{"formula": "PdAu₅Ga₄", "sg": "C2/m, no. 12", "xc": "r2SCAN meta-GGA", "real part of the dielectric constant at a wavelength of 633 nm": -13, "imaginary part of the relative permittivity at 633 nm": 15}
{"formula": "K3P6N11", "sg": "P4132", "xc": "r2SCAN meta-GGA", "average Bader volume of K [Å3]": 21.7, "average Bader volume of P [Å3]": 3.4, "average Bader volume of N [Å3]": 17.6}
{"formula": "La2TiPd9", "sg": "P4/mmm", "xc": "r2SCAN meta-GGA", "volume per atom [Å3/atom]": 17.2}
{"formula": "yttrium oxide hydroxide nitrate (Y₄O(NO₃)(OH)₉)", "sg": "P2₁, no. 4", "xc": "r2SCAN meta-GGA", "K_0 [GPa]": 70}
{"formula": "Ta₆NbRu₂", "sg": "C2/m, no. 12", "xc": "r2SCAN meta-GGA", "mean Bader charge on tantalum atoms [e]": 0.33, "mean Bader charge on niobium atoms [e]": 0.66, "mean Bader charge on ruthenium atoms [e]": -1.32}
{"formula": "Ba₂IClF₂", "sg": "P4mm, no. 99", "xc": "HSE06 hybrid DFT", "calculated smallest direct gap [eV]": 5.61, "calculated band-gap energy (incl. SOC) [eV]": 5.27, "calculated direct gap E_g,dir with spin-orbit coupling included [eV]": 5.27}
{"formula": "Sr₂Cu₃P₄", "sg": "Ibam, no. 72", "xc": "r2SCAN meta-GGA", "real part of the dielectric constant at a wavelength of 633 nm": 11, "imaginary part of the relative permittivity at 633 nm": 8.5}
{"formula": "Ca₂RuSn₂", "sg": "C2/m, no. 12", "xc": "r2SCAN meta-GGA", "intraband plasma frequency [eV]": 2.35, "square root of the mean-square Fermi velocity [×10⁵ m/s]": 2.84, "ρλ [×10⁻¹⁶ Ω m²]": 27.5, "lowest plasma frequency ω_p [eV]": 1.75, "maximum plasma energy ħω_p [eV]": 2.93, "ρλ product along the best axis [×10⁻¹⁶ Ω m²]": 19.5}
{"formula": "Ti₂RhGe₂", "sg": "C2/m, no. 12", "xc": "r2SCAN meta-GGA", "intraband plasma frequency [eV]": 2.85, "square root of the mean-square Fermi velocity [×10⁵ m/s]": 2.66, "ρλ [×10⁻¹⁶ Ω m²]": 17.6, "lowest plasma frequency ω_p [eV]": 2.69, "maximum plasma energy ħω_p [eV]": 3.12, "ρλ product along the best axis [×10⁻¹⁶ Ω m²]": 15.0}
{"formula": "ScIrAs", "sg": "P6̄2m, no. 189", "xc": "r2SCAN meta-GGA", "volume-normalized absorption cross section of a small nanosphere in water (400–700 nm) [μm²/μm³]": 11, "volume-normalized absorption cross section of a small nanosphere in water (700–1350 nm) [μm²/μm³]": 5.0}
{"formula": "NiPt₃Cu₂", "sg": "P4/mmm, no. 123", "xc": "r2SCAN meta-GGA", "size of the spin moment per nickel atom with spin-orbit interaction included [Bohr magnetons]": 1.06}
{"formula": "Rb2Ir3NbO12", "sg": "C2", "xc": "r2SCAN meta-GGA", "average Bader volume of Rb [Å3]": 28.7, "average Bader volume of Ir [Å3]": 10.7, "average Bader volume of Nb [Å3]": 9.1, "average Bader volume of O [Å3]": 13.9}
{"formula": "LaV2Si2C", "sg": "P4/mmm", "xc": "r2SCAN meta-GGA", "volume per atom [Å3/atom]": 15.6}
{"formula": "RaMgS₂", "sg": "Pmmn, no. 59", "xc": "r2SCAN+rVV10", "S 3p orbital occupancy per atom": 5.5, "S 3p-band center vs. VBM (occupied states) [eV]": -1.44}
{"formula": "Ba₂AlRuO₆", "sg": "Fm3̄m, no. 225", "xc": "r2SCAN meta-GGA", "ratio of bulk modulus to shear modulus": 1.69, "longitudinal elastic wave velocity (v_l) [km/s]": 6.82, "transverse wave speed c_T [km/s]": 3.92, "average sound velocity [km/s]": 4.36, "Debye temperature θ_D [K]": 562, "κ_L,min [W m⁻¹ K⁻¹]": 1.5}
{"formula": "Mg2TeS", "sg": "R3m", "xc": "r2SCAN+rVV10", "calculated smallest direct gap [eV]": 2.05, "calculated band-gap energy (incl. SOC) [eV]": 1.78}